First-principles data

formula; space group; case; theory; remark; result
RbI3; Pnma; (001) surface, 14.7 Å film; DFT-PBEsol; -; ionization energy 6.02 eV
(100) SnAu2Ba2 surface; Immm, No. 71; 9.5 Å thick film; SevenNet-l3i5 (machine-learned potential); -; surface energy 0.36 J/m²
c-BAs; -; Sb-on-B substitution, 1 of 27 replaced; DFT-HSE06; doubtful: it includes the strain energy of another functional's geometry; substitution energy 6.08 eV
Zr3Hf3B3N2; Cm, No. 8; -; PET-OMat-S (machine-learned potential); -; "transverse speed of sound in a polycrystal 3.436 km/s; elastic Debye temperature 464.6 K"
(11-20) ZnAgPt2Sc4 surface; R-3m, No. 166; 7.0 Å thick film; DFT-HSE06; -; density of states within about 0.2 eV of the Fermi level 0.572 states/eV per atom
(100) IrF4 surface; Fdd2, No. 43; 7.0 Å thick film; DFT-PBEsol; -; surface energy 0.63 J/m²
Pd3TeSe3; Cm, No. 8; -; SevenNet-0 (machine-learned potential); -; volume 20.7 Å³ per atom
(11-20) Mo2WTaP4 surface; P3m1, No. 156; 8.1 Å thick film; vdW-DF3-opt1; -; density of states within about 0.2 eV of the Fermi level 0.831 states/eV per atom
β-MoSi2; P6222, No. 180; Re-on-Si substitution, 1 of 18 replaced; revTPSS; doubtful: it includes the strain energy of another functional's geometry; substitution energy 3.45 eV
Pd3Na2O4; Immm, No. 71; Ga-on-Pd substitution (site 2 of 2), 1 of 12 replaced; DFT-r2SCAN; -; substitution energy -1.53 eV
BeB2C2; Pmmn, No. 59; Hg-on-B substitution (site 3 of 3), 1 of 16 replaced; TASK; doubtful: the moment doesn't fit the electron count, so bands are partly filled on this k-mesh; "net spin moment of the cell 1.123 μB; largest spin moment on one atom 0.183 μB"
ZnAuHf4C2; P-6m2, No. 187; -; PET-OMAD-S (machine-learned potential); -; lowest optical phonon at the zone centre (negative if imaginary) 36.37 cm⁻¹
(010) Ni2Pt surface; C2/m, No. 12; 5.5 Å thick film; DFT-PBEsol; -; work function 5.26 eV
Ga2PtRh3; P2/m, No. 10; neutral missing Rh atom (12-fold site), 24-atom host supercell; DFT-r2SCAN; -; density of states within about 0.4 eV of the Fermi level 0.689 states/eV per atom
W2Ta2Se7Te; Pm, No. 6; -; DFT-r2SCAN; -; density of states within about 0.4 eV of the Fermi level 0.420 states/eV per atom
(110) Ga2Pd6Sc surface; C2/m, No. 12; 7.7 Å thick film; HISS; -; density of states within about 0.2 eV of the Fermi level 0.388 states/eV per atom
Ru2BiScO6; R3, No. 146; Hf-on-Sc substitution, 1 of 4 replaced; BLYP; doubtful: it includes the strain energy of another functional's geometry; substitution energy 0.06 eV
CoTiGe; Pnma, No. 62; -; DFT-PBEsol; -; lowest optical phonon at the zone centre (negative if imaginary) 88.18 cm⁻¹
(001) SnS surface; P4/nmm, No. 129; 23.0 Å thick film; optB86b-vdW; doubtful: it includes the strain energy of another functional's geometry; surface energy 0.29 J/m²
GaNiIrMg; F-43m, No. 216; -; HSE12; -; density of states within about 0.4 eV of the Fermi level 0.295 states/eV per atom
(101) Co3TaTi2 surface; P4/mmm, No. 123; 5.5 Å thick film; SevenNet-l3i5 (machine-learned potential); -; surface energy 1.85 J/m²
GaCo2Fe; Fm-3m, No. 225; Ag-on-Ga substitution, 1 of 8 replaced; r²SCAN+rVV10; -; substitution energy 2.61 eV
Al6Ni2CoRu3; I4/mmm, No. 139; neutral antisite Co on the Ru sublattice (site 2 of 2), 24 atoms per supercell, pure elements as reference; DFT-HSE06; doubtful: it includes the strain energy of another functional's geometry; formation energy 1.33 eV
GeSH2; Cm; neutral S-on-Ge antisite, 36-atom cell, from the pure elements; PET-OMat-S (machine-learned potential); doubtful: it includes the strain energy of another functional's geometry; formation energy 2.37 eV